## Ti₃VO₆ (titanium vanadium oxide) (R3)
r²SCAN results
ΔHf: -3.08 eV per atom

## Ta₄CSb₂P (P3̄m1)
r²SCAN results
calculated density: 12.14 g cm⁻³
nearest-neighbor distance averaged over all atoms: 2.471 Å
unit-cell parameter a: 3.517 Å
lattice parameter c: 12.90 Å
Ta-site bond length averaged over the 3 nearest neighbours: 2.335 Å